compound & symmetry & functional & cell volume per atom [Å3/atom] \\
\hline
LaPdAs & I41md & PBEsol & 22 \\